According to PBE, ordered Mg₀.₅Cd₀.₅Si₀.₅Ge₀.₅O₃ in #146 ((0001)-plane biaxial strain: +1.5%) has a lattice constant a of 5.075 Å, a lattice constant c of 14.26 Å, a density of 5.221 g/cm³, a mean distance to the nearest neighbour of 1.909 Å, a shortest distance from Ge to its first shell of neighbours of 1.938 Å and a longest distance from Ge to its first shell of neighbours of 1.966 Å.

At the PBE+U level, TlMnF₅ in #62 shows a lattice constant a of 6.846 Å, a lattice constant b of 8.343 Å and a lattice constant c of 7.993 Å.